First-principles data

When Ga2As2Se3Te3 in P2/m (-1% uniaxial strain along [010]) is calculated with DFT (r2SCAN), the a is 6.760 Å, the lattice parameter b is 3.871 Å, the unit cell dimension c is 10.16 Å, the crystallographic density D_x is 5.811 g/cm^3, the ⟨d_NN⟩ is 2.665 Å and the shortest Te–X distance (X in the first shell) is 2.699 Å.
When RbMgBiCl6 in P312 is calculated with DFT-PBEsol, the average volume per atom is 31.7 A^3/atom.
We ran hybrid DFT (HSE06) on CdAlBr5 in Immm and found that its crystallographic density D_x is 4.197 g/cm^3, its ⟨d_NN⟩ is 2.507 Å, its a is 4.979 Å, its lattice parameter b is 8.298 Å, its unit cell dimension c is 10.32 Å and its mean radius of the first coordination shell around the bromine site is 2.496 Å.
When Ti6Ge2Si in P-62m is calculated with WC, the density of electronic states g(E) within roughly 0.2 eV on either side of the Fermi level is 0.557 states/eV per atom.
When NiAuAgIn2 in P3m1 (-2% uniaxial strain along [11-20]) is calculated with DFT (r2SCAN), the average Poisson strain is 0.960 %.
When LiTiRhPb in F-43m is calculated with PET-OMat-S (machine-learned potential), the lowest zone-centre optic mode frequency (negative when imaginary) is 157.5 cm^-1.
We ran PET-OMat-S+D3(BJ) (machine-learned potential) on SnZrVS6 in P3m1 and found that its bulk elastic modulus is 40 GPa.
When CsScH2P2O8 in P21/c (+1.5% uniaxial strain along [100]) is calculated with DFT (r2SCAN), the distance from phosphorus to the furthest atom in its first coordination sphere is 1.607 Å and the average Poisson strain is -0.425 %.
We ran BEEF-vdW on ordered Cd0.375Hg0.625Te in R3m (remark: doubtful: it includes the strain energy of another functional's geometry) and found that its enthalpy of formation is -0.17 eV/atom.
When a sheet of MgCl2 (+1% biaxial strain in its plane) is calculated with TASK, the hole eff. mass (directional harmonic avg.) is 6.752 m₀.
When LaNiO6Br in P312 (spins 120° spiral) is calculated with DFT-PBEsol, the magnetization M is 0.00 μ_B/atom.
We ran DFT (r2SCAN) on D022 VPt3 in I4/mmm (no spin) and found that its density of electronic states g(E) within roughly 0.4 eV on either side of the Fermi level is 0.913 states/eV per atom.
We ran DFT (r2SCAN) on α-V2O5 in Pmmn (+1.5% shear strain between [010] and [001]) and found that its energy difference ΔE with respect to the unstrained lattice is 0.353 meV/atom and its τ is 0.599 GPa.
When HfGe2Si3N8 in Pm is calculated with MACE-MPA-0 (machine-learned potential), the VRH shear modulus G is 57.10 GPa, the polycrystalline Young's modulus (Hill) is 154.2 GPa, the ν_H is 0.350, the isotropic aggregate V_P is 7.006 km/s, the polycrystalline transverse sound velocity is 3.361 km/s and the elastic-constant Debye temperature T_D is 488.7 K.
When Ir2Ga5 in C2/c is calculated with PET-OMat-S (machine-learned potential), the enthalpy of formation is -0.38 eV/atom.
When CaSiP2O8 in C2/c (-1.2% uniaxial strain along [001]) is calculated with PET-OMat-S (machine-learned potential), the average volume per atom is 11.4 A^3/atom.
When ordered PtSe1.8Te0.2 in Cm (-3.6% uniaxial strain along [001]) is calculated with rev-vdW-DF2, the average volume per atom is 20.9 A^3/atom.
We ran BEEF-vdW on Mn2NiSn3 in Cmmm and found that its average volume per atom is 18.9 A^3/atom.
When Zn2InAs2 in I4/mmm is calculated with DFT-PBEsol (remark: without LO-TO splitting), the highest Γ-point phonon frequency is 194 cm^-1.
We ran DFT-PBEsol on Pd2NiSn in P4/nmm and found that its density of electronic states g(E) within roughly 0.2 eV on either side of the Fermi level is 0.424 states/eV per atom, its VRH shear modulus G is 52.19 GPa, its polycrystalline Young's modulus (Hill) is 142.9 GPa, its C11 is 236.4 GPa, its C12 is 148.1 GPa and its C13 is 164.3 GPa.
When ZrPt2SSe5 in P3m1 is calculated with DFT (r2SCAN) (remark: doubtful: the gap is so narrow that the bands may be crossed or inverted), the computed bandgap energy is 0.12 eV.
When UCuP2 in P4/nmm is calculated with DFT-PBEsol, the crystallographic density D_x is 9.487 g/cm^3, the ⟨d_NN⟩ is 2.547 Å, the a is 3.685 Å, the unit cell dimension c is 9.371 Å and the mean radius of the first coordination shell around the phosphorus site is 2.604 Å. In experiments on UCuP2 (tetragonal), the density is 9.01 g/cm³.
We ran DFT (LDA) on GeSi13 in Cm and found that its hole eff. mass (directional harmonic avg.) is 0.211 m₀.
When EuCoZn3 in Pm-3m (at 15 GPa) is calculated with mBEEF (remark: doubtful), the magnetization M is 1.34 μ_B/atom.